Simulation summary

We ran PBEsol on r2SCAN+rVV10 geometries on a free-standing (100) film of 2 cation layers cut from α-PbO2-type (Pbcn) GeO2 (indexed on a 4.3 × 5.3 × 4.8 Å cell, bare) (remark: not checked against measurements; the film left that phase as it relaxed, and what it became depends on the search) and found that its excess energy per surface area (mean of both faces, relative to the crystal) is 1.432 J/m², its energy relative to the bulk rutile (P42/mnm) phase is 1233.2 meV per cation and its magnitude of the difference between its faces' vacuum levels is 0.00 eV.
We ran one-shot HSE06 on r2SCAN+rVV10 orbitals and geometries on a freestanding (110)-oriented cubic Fm-3m ZrO₂ thin film with a thickness of 8 cation layers (with 3 adsorbed H₂O per face in a 36 Å² surface unit cell) (remark: not checked against measurements; the film left that phase as it relaxed, and what it became depends on the search) and found that its excess energy per surface area (mean of both faces, relative to the crystal and free H2O at 0 K) is -0.578 J/m² and its energy relative to the bulk monoclinic (P21/c) phase and free H2O at 0 K is 9.8 meV per cation.